Calculated properties

zincblende GaAs in F-43m, niobium atom occupying a gallium lattice site, net charge: +1, unpaired electrons: 1
functional: DFT-HSE06
remark: from a small supercell, whose images affect the defect strongly
Nb self-force constant along the softest principal axis: 13.6 eV/Å²
Nb self-force constant in the principal direction of intermediate stiffness: 13.6 eV/Å²
on-site force constant of Nb along the stiffest direction: 15.5 eV/Å²

InN:Te (P63mc, [Te] = 2.0×10²¹ cm⁻³, 6.25% of N sites), periodically doped with neutral impurities, r2SCAN cell parameters from before doping, excluding SOC
functional: TASK on r2SCAN geometries
remark: not checked against measurements
scattering potential of the dopant for conduction electrons (product of cell volume and r.m.s. matrix element, wave vector change 0.55 Å⁻¹, 1.44 eV from the band edge): 88 eV Å³

indium zinc oxide (amorphous, 1 In per 5 Zn), Zn atom (bonded to 4 O; 3.58 Å from the defect) at an O vacancy (charge +2; the missing O was bonded to 4 Zn; nearest metals Zn at 1.9 Å, Zn at 2.0 Å, Zn at 2.1 Å, Zn at 2.9 Å and Zn at 3.3 Å)
functional: DFT-r2SCAN
remark: not checked against measurements; a learned potential made the glass; without the cell's charged background, about 0.2 eV higher per unit of positive charge; with the core hole its sign may differ
Zn 1s binding energy shift in the initial-state approximation, relative to the Zn mean in the pristine film: 0.17 eV
Zn 1s BE shift (initial state only, same atom, defective minus pristine): -0.35 eV

trisilylamine adsorbed on bare bixbyite Y2O3(111), non-dissociative adsorption, θ = 0.52 nm⁻²
functional: HSE06-D3//r2SCAN+rVV10
remark: not checked against measurements; at best metastable, as a reacted form is lower in r2SCAN+rVV10
E_ad (negative values indicate attraction to the surface): -2.43 eV